First-principles data

Crystal & Symmetry & System & Theory & Remark & Result \\
\hline
Pd$_{4}$Se (palladium selenide) & P$\bar{4}$2$_{1}$c & (112)-oriented surface & the study of adsorption in HSE06 (starting from r2SCAN's structures) & on one of two sides that nearly tie & adsorption energy of CH3 by HSE06 0.93 eV; adsorption energy of C less that of CH3 by HSE06 1.48 eV \\
CaNi$_{3}$Sb$_{2}$ (calcium nickel antimonide) & C2/m & (100)-oriented surface & the study of adsorption in HSE06 (starting from r2SCAN's structures) & - & adsorption energy of CH3 by HSE06 0.70 eV \\
Ho2NiSi3 & Fmmm & (010) surface & the study of adsorption in HSE06 (starting from r2SCAN's structures) & - & adsorption energy of CH3 by HSE06 -0.15 eV \\